We ran LDA on PbGeCSi in R3m, No. 160 and found that its density of states within about 0.4 eV of the Fermi level is 0.074 states/eV per atom.

We ran r2SCAN on the (112̄0) face of ordered MgS₀.₅Se₀.₅ in R3m, No. 160 (10.1 Å thick film) and found that its ionization potential is 6.46 eV.